compound  case  theory  remark  result
Si(111), with one CH3 on each top Si atom  surface Si atom (bonded to C and 2 Si, and to O of the adsorbate; 1.8 Å below the adsorbate-free surface's top heavy atom; one of 2 alike) beside reacted RuO4 (split into HORu (with H from the slab, on C) and 3 × O (on Si)), coverage 0.87 per nm²  r²SCAN ΔSCF on r²SCAN+rVV10 geometries  its lab check passed, but had no case like this; other products may be lower  Si 2p3/2 BE (vs. E_vac of the adsorbate-free surface, one-point calibration to experiment) 103.78 eV; binding energy offset of the silicon 2p3/2 photoemission peak from the substrate's own peak 0.73 eV; Si 2p3/2 core-level shift excluding final-state screening, relative to the same line of the substrate 0.17 eV; core-hole screening contribution to the Si 2p3/2 BE shift relative to the substrate signal 0.56 eV
surface-hydroxylated m-HfO2(-111) (2.3 OH_t and 2.3 OH_br per nm²)  Si atom (in C2H6ClSi; bonded to 2 C and Cl, and to O of the surface) of reacted SiMe2Cl2 (split into C2H6ClSi (on Hf and O) and Cl (on Hf)), coverage 0.76 per nm²  r²SCAN ΔSCF on r²SCAN+rVV10 geometries  its lab check passed, but had no case like this; other products may be lower  Si 2p3/2 BE (vs. E_vac of the adsorbate-free surface, one-point calibration to experiment) 106.63 eV